Within r²SCAN, HfTa₂Ir₉ in P4/mmm is found to have a mean interband ε2 from 800 to 2500 nm of 27.
Within r²SCAN, LaPd₂Au₂Zn in Cmmm is found to have an elastic constant (C11) of 186 GPa, an elastic constant (C12) of 83.6 GPa, an elastic constant (C13) of 92.7 GPa, an elastic constant (C22) of 198 GPa, an elastic constant (C23) of 85.3 GPa and an elastic constant (C33) of 212 GPa.
Within r²SCAN, TiCuAg in P4/nmm is found to have an energy of formation of -0.03 eV/atom.
Within r²SCAN, MgMnPdPt in I4̄m2 is found to have a volume of 15.2 Å³/atom.
Within r²SCAN shifted to the HSE06 gap, Fr₃(B₁₂H₁₂)Br in R3̄m is found to have a refractive index at 589 nm (across c) of 1.80 and a refractive index at 589 nm (along c) of 1.79.
ScMo in P4/nmm was studied in r²SCAN, where its field gradient Vzz (Sc) equals 0.42 ×10²¹ V/m², its field gradient's asymmetry (Sc) equals 0.00, its quadrupole coupling size (Sc) equals 2.22 MHz, its highest NQR line (Sc) equals 0.476 MHz, its field gradient Vzz (Mo) equals 6.24 ×10²¹ V/m² and its field gradient's asymmetry (Mo) equals 0.00.
K₂Cu₂(SO₄)₃ in P2₁2₁2₁ was studied in r²SCAN, where its electron density of states mass equals 15 m_e, its effective density of conduction states at 300 K equals 1.5e+21 per cm³, its distance to the next conduction band of its spin equals 0.00 eV, its distance to the conduction bottom of the other spin equals 0.10 eV, its hole mass equals 4.0 m_e and its hole density of states mass equals 6.6 m_e.
Within r²SCAN+U shifted to the HSE06 gap, cerous bromide in P6₃/m is found to have an onset of direct absorption at 1 per μm of 4.38 eV, a theoretical onset above band gap of 0.05 eV, an onset of direct absorption at 10 per μm of 5.81 eV, a direct absorption at 589 nm of 0.00 per μm and an efficiency of an ideal solar cell 0.5 μm thick by direct absorption of 0.0 %.
RuZn₃ in I4/mmm was studied in r²SCAN, where its mean interband ε2 from 800 to 2500 nm equals 25.
Mg₂PtAg in Fm3̄m was studied in r²SCAN, where its nearest neighbours (Mg–Ag) equals 2.78 Å and its nearest neighbours (Mg–Pt) equals 2.78 Å.
CaLu2O4 in Pnma was studied in r²SCAN with spin–orbit coupling, where its valence spin splitting equals 0.00 meV, its valence spin splitting coefficient α equals 0.00 eV Å, its conduction spin splitting equals 0.00 meV and its conduction spin splitting coefficient α equals 0.00 eV Å.
Cs3ScNp2S6 in C2/m was studied in r²SCAN+rVV10, where its mean electron mass equals 0.54 m_e.
Within r²SCAN+rVV10, niobium(IV) sulfide in P6̄m2 is found to have a net moment of 0.00 μB/atom.
Within r²SCAN, Y₃NiIr₂In₃ in P6̄2m is found to have an interband ε2 (3 eV) of 13 and an interband ε2 (5 eV) of 7.7.
Within r²SCAN, Mg₆Sn₂Ge in P3̄m1 is found to have an electrons per atom (filled shells, Sn 5s) of 1.7, a band centre from the valence band top (filled shells, Sn 5s) of -7.84 eV, an electrons per atom (filled shells, Sn 5p) of 4.7, a band centre from the valence band top (filled shells, Sn 5p) of -2.39 eV, an electrons per atom (filled shells, Ge 4s) of 1.7 and a band centre from the valence band top (filled shells, Ge 4s) of -8.88 eV.
Y₃IrPtAl₂Sn₂ in Amm2 was studied in r²SCAN, where its energy of formation equals -0.93 eV/atom.
ScMgCd₂ in Fm3̄m was studied in r²SCAN, where its colour CIELAB (L*) equals 71, its colour CIELAB (a*) equals 8, its colour CIELAB (b*) equals -8 and its colour CIELAB (C*) equals 12.
Within r²SCAN, Li₂WSiN₄ in I4̄ is found to have a cohesive energy with spin-orbit coupling of 5.27 eV/atom.
CeSbO₄Cl in C2/m was studied in r²SCAN, where its hole mass (along a) equals 3.1 m_e and its hole mass (along b) equals 12 m_e.
Within r²SCAN+rVV10, La₃Au₂As₄ in C2/m is found to have a mean interband ε2 from 800 to 2500 nm of 13.
Mn2CuGe2 in Pmma was studied in r²SCAN, where its net moment equals 0.00 μB/atom.
SrIn₂Ga₂ in I4/mmm was studied in r²SCAN, where its interband ε2 (3 eV) equals 21 and its interband ε2 (5 eV) equals 4.4.
TiTe3 in Cmcm was studied in r²SCAN+rVV10, where its absorption of a small sphere in water (400 to 700 nm) equals 10 μm²/μm³ and its absorption of a small sphere in water (700 to 1350 nm) equals 4.7 μm²/μm³.
Ba6Bi6O17 in Immm was studied in r²SCAN, where its states at Fermi level with spin-orbit coupling equals 0.10 per eV per atom.
Within r²SCAN, Ca₂RhNbO₆ in P2₁/c is found to have a gap slope with pressure of 11.7 meV/GPa, a theoretical gap slope with log volume of -2.18 eV, a theoretical least direct gap slope with log volume of -2.09 eV and a hydrostatic bulk modulus of 186 GPa.
Within r²SCAN+U shifted to the HSE06 gap, SrCoCmO₄ in I4mm is found to have a refractive index at 589 nm (across c) of 2.36 and a refractive index at 589 nm (along c) of 2.38.
NbCrPd₁₄ in P4/mmm was studied in r²SCAN, where its nearest neighbours (Cr–Pd) equals 2.73 Å, its nearest neighbours (Nb–Pd) equals 2.73 Å and its nearest neighbours (Pd–Pd) equals 2.73 Å.
Within r²SCAN, Er₂MgGe₂ in P4/mbm is found to have a permittivity at 633 nm (ε1) of 12 and a permittivity at 633 nm (ε2) of 19.
Within r²SCAN, HfTaCo in Fmmm is found to have a unscreened plasma energy of free electrons of 2.75 eV, a least unscreened plasma energy over polarisations of 2.37 eV, a lowest plasmon of 19.50 eV, a plasmonic quality −ε1/ε2 at 633 nm of 0.18, a sunlight absorbed by an opaque piece of 38 % and a daylight through a 10 nm film of 21 %.
Ca₁₀V₆O₂₅ in P6̄ was studied in r²SCAN shifted to the HSE06 gap, where its onset of direct absorption at 1 per μm equals 3.81 eV, its theoretical onset above band gap equals 0.03 eV, its onset of direct absorption at 10 per μm equals 5.53 eV, its direct absorption at 589 nm equals 0.00 per μm and its efficiency of an ideal solar cell 0.5 μm thick by direct absorption equals 0.2 %.
Within r²SCAN, Na3Tl2AcO6 in C2/m is found to have an energy above hull of 68 meV/atom, a cohesive energy of 4.00 eV/atom, a density of 7.46 g/cm³ and a formation energy with spin-orbit coupling of -1.658 eV/atom.
Hf₄Rh₅Ir in C2/m was studied in r²SCAN, where its states at the Fermi level equals 0.36 per eV per atom.